First-principles data

| Compound | Symmetry | Case | Functional | Remark | Result |
|---|---|---|---|---|---|
| NiRuGe4 | #166 | neutral V(Ni) defect, 24-atom cell, μ_i = μ_i(pure element) | r2SCAN | doubtful: it includes the strain energy of another functional's geometry | formation energy 1.51 eV |
| chalcopyrite GaCuSe2(110) | - | 3.9 Å thick film | PBE | doubtful: it includes the strain energy of another functional's geometry | surface energy 0.23 J/m² |
| NbPO5 | P4/nmm | - | PBE | - | calculated widest gap near the Fermi level 3.257 eV; calculated gap between filled and empty levels 3.257 eV |
| ordered Sc0.8In0.2N(110) | #139 | 9.0 Å thick film | PBEsol | - | mean distance to the nearest neighbour 2.188 Å; distance between the film's outermost nuclei 6.943 Å; shortest distance between two atoms 2.155 Å |
| AuRb(110) | #221 | 14.8 Å thick film | TPSS | doubtful: it includes the strain energy of another functional's geometry | surface energy 0.14 J/m² |
| NbGaC2 | #186 | neutral V(Ga) defect, supercell of 32 atoms | PW91 | doubtful | net spin moment of the cell 0.147 μB; largest spin moment on one atom 0.017 μB |
| ordered Mg0.5Cd0.5Te | #160 | Sb(Mg) defect, -2% biaxial strain in the (0001) plane (cubic {111}), 1 in 7 substituted | r2SCAN | - | calculated widest gap near the Fermi level 1.405 eV; calculated gap between filled and empty levels 0.000 eV |
| NiTiSi2(100) | #31 | 5.7 Å thick film | PBEsol | - | mean distance to the nearest neighbour 2.393 Å; distance between the film's outermost nuclei 4.067 Å; shortest distance between two atoms 2.287 Å |
| MoTaN(100) | #129 | 4.6 Å thick film | r2SCAN | - | density of states within about 0.2 eV of the Fermi level 0.623 states/eV per atom |
| NiRuGeSi(010) | #31 | 5.5 Å thick film | r2SCAN | - | surface energy 2.37 J/m² |
| ordered AlP0.5As0.5 | #160 | Te(As) defect, 1 out of 7 | PBE | - | substitution energy 1.23 eV |
| Ga2TeSe | P3m1 | sheet, 1 layer | PET-MAD-S 1.6+D3(BJ) (machine-learned potential) | - | cleavage energy 0.29 J/m² |
| ordered Fe3Al0.5In0.5C | #225 | - | r2SCAN | doubtful | formation energy 0.08 eV per atom |
| orthorhombic BaI2 | Pnma | (001) surface, 21.1 Å film | PBE+D3 | doubtful: it includes the strain energy of another functional's geometry | surface energy 0.24 J/m² |
| MgZnO2 | P3m1 | - | SevenNet-l3i5 (machine-learned potential) | - | formation energy -2.04 eV per atom |
| HfZr2CN2 | P-3m1 | - | PBEsol | - | lattice constant a 3.240 Å; lattice constant c 7.916 Å |
| δ′-Ti2N | I41/amd | (001) surface, 8.8 Å film | rev-vdW-DF2 | - | work function 3.72 eV |
| PbSiGe2 | R3m | (11-20) surface, 10.4 Å film | LDA | doubtful: it includes the strain energy of another functional's geometry | surface energy 0.90 J/m² |
| AlGaInP3 | #156 | - | PBEsol | - | lattice constant a 3.952 Å; lattice constant c 9.723 Å; density 3.844 g/cm³; mean distance to the nearest neighbour 2.386 Å; shortest distance between two atoms 2.352 Å |
| GaB2Al3N6 | P31m | Hg substituting for B, 16.7% Hg | revPBE+D3 | doubtful: the moment doesn't fit the electron count, so bands are partly filled on this k-mesh | calculated widest gap near the Fermi level 2.497 eV; calculated gap between filled and empty levels 0.000 eV |
| ordered Mg0.75Hg0.25S0.25Te0.75(11-20) | #156 | 6.7 Å thick film | PW91 | - | ionization potential 5.40 eV |
| C | #69 | neutral H(i) defect, 24-atom cell, μ_i = μ_i(pure element) | r²SCAN+rVV10 | doubtful: it includes the strain energy of another functional's geometry | formation energy 1.65 eV |
| LaTe2(100) | #28 | 15.8 Å thick film | vdW-DF | - | calculated band gap 0.00 eV |
| Sn2PbZn3As3P3 | #25 | - | PBE | - | density of states within about 0.4 eV of the Fermi level 0.064 states/eV per atom; energy of mixing from Zn3PbSn2P6 and Zn3PbSn2As6 in the P-4m2 structure 7.348 meV/atom |